First-principles data

crystal, space group, system, method, remark, result
SrAgAsO4, Cmcm, "La on Sr's site, in equilibrium with the phases into which the crystal would decompose", r2SCAN with HSE06 band edges, -, formation energy with Fermi level at valence band top (charge +1) -0.76 eV; formation energy with Fermi level at valence band top (charge 0) 2.31 eV; formation energy with Fermi level at valence band top (charge -1) 5.40 eV
tetragonal AgCd2AlS4, I-42m, "Cd(Ag) center, growth conditions giving the lowest defect formation energy", r2SCAN with HSE06 band edges, -, formation energy with Fermi level at valence band top (charge +1) -1.31 eV; formation energy with Fermi level at valence band top (charge 0) 1.12 eV
In3AsP2, Cc, "Si on P's site, site 4a at 0.38 0.25 0.63, in the growth that favours it most", r2SCAN+rVV10 with HSE06 band edges, -, formation energy with Fermi level at valence band top (charge 0) 1.41 eV; formation energy with Fermi level at valence band top (charge -1) 1.44 eV
Zn2TeS, Cm, "S on Zn's site, site 2a at 0.23 0 0.75, in the growth that favours it most", r2SCAN with HSE06 band edges, -, formation energy with Fermi level at valence band top (charge +2) 2.90 eV; formation energy with Fermi level at valence band top (charge +1) 2.56 eV; formation energy with Fermi level at valence band top (charge 0) 2.78 eV; formation energy with Fermi level at valence band top (charge -1) 3.90 eV; formation energy with Fermi level at valence band top (charge -2) 5.04 eV
orthorhombic BaCuScTe2Se, Cmcm, "Te(Se) center, growth conditions giving the lowest defect formation energy", r2SCAN+rVV10 with HSE06 band edges, -, formation energy with Fermi level at valence band top (charge 0) 0.02 eV
monoclinic Ge(SO3)2, P21/c, "O(i) center, growth conditions giving the lowest defect formation energy", r2SCAN with HSE06 band edges, further charges may be stable, formation energy with Fermi level at valence band top (charge 0) 0.11 eV; formation energy with Fermi level at valence band top (charge -1) 6.17 eV; formation energy with Fermi level at valence band top (charge -2) 10.52 eV
CuAu-ordered In0.5Al0.5As, P-4m2, "Mg(In) center, growth conditions giving the lowest defect formation energy", r2SCAN+rVV10 with HSE06 band edges, -, formation energy with Fermi level at valence band top (charge 0) 0.99 eV; formation energy with Fermi level at valence band top (charge -1) 1.02 eV
monoclinic GeSiSe3, C2/m, "Ge(Si) center, growth conditions giving the lowest defect formation energy", r2SCAN+rVV10 with HSE06 band edges, -, formation energy with Fermi level at valence band top (charge +1) 0.29 eV; formation energy with Fermi level at valence band top (charge 0) -0.09 eV; formation energy with Fermi level at valence band top (charge -1) 1.34 eV; formation energy with Fermi level at valence band top (charge -2) 2.14 eV
BaAg2SnSeS3, P1, "F on S's site, site 1a at 0.56 0.65 0.48, in the growth that favours it most", r2SCAN+rVV10 with HSE06 band edges, -, formation energy with Fermi level at valence band top (charge +1) 1.62 eV; formation energy with Fermi level at valence band top (charge -1) 2.12 eV
chalcopyrite MgSnAs2, I-42d, "Fe(Sn) center, growth conditions giving the lowest defect formation energy", r2SCAN+rVV10 with HSE06 band edges, -, formation energy with Fermi level at valence band top (charge 0) 1.97 eV; formation energy with Fermi level at valence band top (charge -1) 2.22 eV; formation energy with Fermi level at valence band top (charge -2) 3.65 eV
wurtzite AlN, P63mc, "Sb(Al) center, growth conditions giving the lowest defect formation energy", r2SCAN with HSE06 band edges, -, formation energy with Fermi level at valence band top (charge -4) 26.72 eV
rhombohedral GeTe, -, "Te(i) center, growth conditions giving the lowest defect formation energy", r2SCAN+rVV10 with HSE06 band edges, -, formation energy with Fermi level at valence band top (charge 0) 2.92 eV; formation energy with Fermi level at valence band top (charge -1) 4.04 eV
Ba2MgBiSb, Cmc21, "Mg vacancy, in the growth that favours it most", r2SCAN+rVV10 with HSE06 band edges, -, formation energy with Fermi level at valence band top (charge -1) 2.09 eV; formation energy with Fermi level at valence band top (charge -2) 2.45 eV
orthorhombic SrHfO3, Pnma, "v(Hf) center, growth conditions giving the lowest defect formation energy", r2SCAN with HSE06 band edges, further charges may be stable, formation energy with Fermi level at valence band top (charge -2) 10.90 eV; formation energy with Fermi level at valence band top (charge -3) 11.98 eV; formation energy with Fermi level at valence band top (charge -4) 13.64 eV
wurtzite ZnO, P63mc, "Cu(i) center, growth conditions giving the lowest defect formation energy", r2SCAN with HSE06 band edges, -, formation energy with Fermi level at valence band top (charge +2) 0.14 eV; formation energy with Fermi level at valence band top (charge 0) 3.22 eV
Ag2HgSiS4, Pmn21, "Si vacancy, in the growth that favours it most", r2SCAN with HSE06 band edges, further charges may be stable, formation energy with Fermi level at valence band top (charge -3) 5.43 eV; formation energy with Fermi level at valence band top (charge -4) 7.02 eV